| formula | case | method | remark | result |
|---|---|---|---|---|
| bare amorphous HfO2 | reaction Ru(tmm)(CO)3 → Ru(tmm)(CO)2* + CO (Ru(tmm)(CO)3 = tricarbonyl(trimethylenemethane)ruthenium), 1.19 nm² cell, gas at 10 Pa | transition-state theory on optB88-vdW//r2SCAN+rVV10 | not checked against measurements; one patch of a glass that a learned potential made | Arrhenius activation energy of desorption of the gaseous product (250 °C) 0.23 eV; log10 of the rate constant of desorption of the gaseous product in s⁻¹ (250 °C) 12.8 |
| pristine Cu(111) | reaction [C6H6N]* + SiH2(NEt2)2 → NEt2* + [C6H6N]SiH2(NEt2) (SiH2(NEt2)2 = bis(diethylamino)silane) at a full inhibitor layer of aniline (bound by aniline → C6H6N* + ½ H2; 5.4 per nm²), 1.48 nm² supercell | r2SCAN+rVV10 | a surface atom is drawn up, over an unknown barrier; an unconfirmed saddle | Bader charge of the reacting Cu atom at the transition state 0.67 e; Bader charge of the reacting Si atom at the transition state 2.96 e |
| bare TiN(100) surface | reaction [C6H6N]* + ZrCp(NMe2)3 → NMe2* + [C6H6N]Zr(C5H5)(NMe2)2* (ZrCp(NMe2)3 = (cyclopentadienyl)tris(dimethylamido)zirconium) at a full inhibitor layer of aniline (bound by aniline → C6H6N* + ½ H2; 4.5 per nm²), less one molecule per cell,, 1.78 nm² supercell | optB88-vdW//r2SCAN+rVV10 | not checked against measurements | transition-state energy (relative to the separated reactants) 1.24 eV; activation barrier (from the adsorbed state) 2.28 eV |
| amorphous SiO2 with 4.1 OH per 100 Å² of surface | reaction AlHMe2 → AlC2H6* + H* (AlHMe2 = hydridodimethylaluminium), 1.45 nm² surface unit cell, gas-phase pressure of 10 Pa | transition-state theory on r2SCAN+rVV10 | this method missed its lab check on sticking probabilities; one patch of a glass that a learned potential made; the slab has a lower form; with estimated vibrations | log10 of the prefactor of the reaction from the adsorbed state in s⁻¹ (250 °C) 12.4; log10 of the rate constant of the reaction from the adsorbed state in s⁻¹ (250 °C) 1.4 |
| pristine Ru(0001) | reaction Ru(EtCp)2 → C14H17Ru* + H* (by C-H scission; Ru(EtCp)2 = bis(ethylcyclopentadienyl)ruthenium) at a full inhibitor layer of benzoic acid (bound by PhCOOH → C7H5O2* + ½ H2; 1.9 per nm²), less one molecule per cell,, 1.57 nm² surface unit cell, gas-phase pressure of 10 Pa | transition-state theory on r2SCAN+rVV10 | not checked against measurements; an unconfirmed saddle; the inhibitors move aside, over an unknown barrier; with estimated vibrations | Arrhenius activation energy of the reaction from the adsorbed state (250 °C) 0.93 eV; log10 of the prefactor of the reaction from the adsorbed state in s⁻¹ (250 °C) 13.1; log10 of the rate constant of the reaction from the adsorbed state in s⁻¹ (250 °C) 4.2; log10 of the reaction probability per collision (250 °C) 0.0 |
| pristine W(110) | reaction [C2H6N]* + Hf(MeCp)2Me2 → Me* + [C2H6N]Hf(MeCp)2Me (Hf(MeCp)2Me2 = dimethylbis(methylcyclopentadienyl)hafnium) at a full inhibitor layer of bis(dimethylamino)dimethylsilane (bound by SiMe2(NMe2)2 → SiC4H12N* + C2H6N*; 1.3 per nm²), 1.48 nm² supercell | optB88-vdW//r2SCAN+rVV10 | not checked against measurements | reaction energy (from the separated reactants to the adsorbed products) -0.20 eV |